First-principles data

Si dangling bond (two O neighbors and one Si neighbor) near the interface between SiO₂ and Si₀.₇₅Ge₀.₂₅(110) pseudomorphically strained to Si, 1.4 Å into the amorphous SiO2 from interface 1, total charge +1, reaction: Si-H → bare Si + H in a nearby bond / HISS (remark: one path at one site in one model; the same calculation in HSE06 missed its lab check) / energy of the transition state relative to the neutral passivated site alone and a hole at the valence edge of Si0.75Ge0.25 3.04 eV / energy of the final state relative to the neutral passivated site alone and a hole at the valence edge of Si0.75Ge0.25 2.44 eV